Simulation summary

[scalar-relativistic Hartree-Fock] an isolated pair of neutral N and Sr atoms, lowest electronic state found, spin-unrestricted (remark: unlike r2SCAN's): twice the total spin projection (2S_z) at 1.8 Å = 3